Simulation summary

compound  space group  theory  remark  result
Ni4O(OH)4F2  P4/mbm  r2SCAN+U  -  largest atomic moment 1.71 μB; magnetisation 0.00 T; lead of parallel spins over the best other order -34 meV per magnetic atom
rhombohedral CrSi2N4  R3m, rhombohedral  r2SCAN  -  largest atomic moment 1.06 μB; magnetisation 0.00 T; lead of parallel spins over the best other order -63 meV per magnetic atom
Ti4Pd20AgAu11In4  P4/mmm  r2SCAN  the magnetic order is undecided  largest atomic moment 0.33 μB; magnetisation 0.00 T; size of the spin polarisation at Fermi level 0.00 %; lead of parallel spins over the best other order -1 meV per magnetic atom
trigonal Sc24Mg8B32F3  P3m1, trigonal  r2SCAN  the magnetic order is undecided  largest atomic moment 0.45 μB; magnetisation 0.04 T; size of the spin polarisation at Fermi level 1 %; lead of parallel spins over the best other order 0.0 meV per magnetic atom
hexagonal CrCo3  P63/mmc, hexagonal  OFR2  -  largest atomic moment 1.35 μB; magnetisation 0.27 T; size of the spin polarisation at Fermi level 86 %
orthorhombic Sr6Mn2Fe2O13  Cmmm, orthorhombic  r2SCAN+U  -  largest atomic moment 3.70 μB; magnetisation 0.00 T; lead of parallel spins over the best other order -8 meV per magnetic atom
tetragonal NiCu2Be2  P4/mmm, tetragonal  r2SCAN  the magnetic order is undecided  largest atomic moment 0.19 μB; magnetisation 0.00 T; size of the spin polarisation at Fermi level 0.00 %; lead of parallel spins over the best other order 0.0 meV per magnetic atom
monoclinic Ni2TiSi2O8  P21/c, monoclinic  r2SCAN+U  -  largest atomic moment 1.70 μB; magnetisation 0.00 T; lead of parallel spins over the best other order -5 meV per magnetic atom
rhombohedral NiAl6TiO12  R3c, rhombohedral  r2SCAN  the magnetic order is undecided  largest atomic moment 1.62 μB; magnetisation 0.00 T; lead of parallel spins over the best other order 0.0 meV per magnetic atom
V5S6  C2/m  r2SCAN  -  largest atomic moment 2.08 μB; magnetisation 0.00 T
monoclinic Mg3VO4  P2/c, monoclinic  r2SCAN+U  -  largest atomic moment 2.20 μB; magnetisation 0.00 T; lead of parallel spins over the best other order -144 meV per magnetic atom
Zr3Co4Si4  Immm  r2SCAN  the magnetic order is undecided  largest atomic moment 0.99 μB; magnetisation 0.14 T; size of the spin polarisation at Fermi level 22 %; lead of parallel spins over the best other order 2 meV per magnetic atom
rhombohedral neptunium sesquitelluride  R-3m, rhombohedral  r2SCAN+rVV10  -  largest atomic moment 3.80 μB; magnetisation 0.00 T; lead of parallel spins over the best other order -11 meV per magnetic atom
monoclinic Rb5Mn2O8(O2)2  C2/m, monoclinic  r2SCAN  the magnetic order is undecided  largest atomic moment 0.77 μB; magnetisation 0.17 T; size of the spin polarisation at Fermi level 6 %; lead of parallel spins over the best other order 4 meV per magnetic atom
Mn2Os3Si  P-62m  r2SCAN  -  largest atomic moment 3.30 μB; magnetisation 0.00 T; size of the spin polarisation at Fermi level 0.00 %; lead of parallel spins over the best other order -191 meV per magnetic atom
Mn6Fe4Ge5Si  Cm  r2SCAN  -  largest atomic moment 3.51 μB; magnetisation 0.00 T; size of the spin polarisation at Fermi level 0.00 %; lead of parallel spins over the best other order -28 meV per magnetic atom